DFT results

At the DFT (PBE) level, a neutral P vacancy (site 3 of 4) in rhombohedral Ga5NP4 (space group R3m, rhombohedral) (30-atom supercell) (remark: doubtful) shows a net spin moment of the cell of 0.031 μB and a largest spin moment on one atom of 0.002 μB. According to DFT-LDA, orthorhombic CoCuAl2 (space group Pmn21, orthorhombic) has a density of states within about 0.2 eV of the Fermi level of 0.467 states/eV per atom. At the DFT (PBE) level, B2NP (space group R3m) shows a computed smallest direct gap of 1.369 eV. According to DFT (PBEsol), substitutional F on the O site (next to 1 Hf and 2 Zr) in tetragonal hafnium zirconate (space group I-4m2, tetragonal) (12.5% F doping) has a lattice constant a of 4.066 Å, a lattice constant c of 10.38 Å, a mean distance from the doped site to its 3 nearest neighbours of 2.206 Å and a change in volume per atom of 1.686 %. According to PW91, a thin (001)-oriented layer of Cu3Al2 (~10 Å thick ({103} of the parent tetragonal lattice), outermost Al replaced by Co) has a net moment of 0.23 μB/atom. At the DFT (PBE) level, CeSnO4 (space group I41/amd) shows a mean electronic relative permittivity of 6.226. At the PET-OMAD-S (machine-learned potential) level, trigonal TiMoC (space group P3m1, trigonal) shows a volume of 12.3 Å³/atom. At the DFT (PBEsol) level, the (101) surface of tetragonal Fe2B (space group I4/mcm) (8.0 Å film) shows a work function of 4.40 eV. Experimentally, Fe2B (I4/mcm) has a work function of 3.3 eV. According to r2SCAN meta-GGA, CsRbPdBr5Cl (space group Imm2) has a volume of 32.6 Å³/atom. At the PW91 level, substitutional I on the Br site in hexagonal zirconium(III) bromide (space group P63/mcm, hexagonal) (16.7% I doping) (remark: doubtful) shows a density of states within about 0.4 eV of the Fermi level of 0.326 states/eV per atom. At the DFT (PBEsol) level, a (110)-oriented chalcopyrite CGSe surface (7.9 Å thick layer) shows an electron affinity of 4.02 eV. Experimentally, CuGaSe2 (I-42d) has an electron affinity of 4 eV. At the DFT (PBE) level, a (11-20)-oriented trigonal Pb3GeSn2 surface (space group P3m1, trigonal) (9.5 Å thick layer) shows a work function of 4.11 eV.